Calculated properties

Compound; Symmetry; Method; γ_surf [J m-2]
(30-31) Zn2Ag3Ba surface; P6/mmm; r2SCAN+rVV10; 0.95
(107) Fe8Mn surface; I4/mmm; r2SCAN; 2.46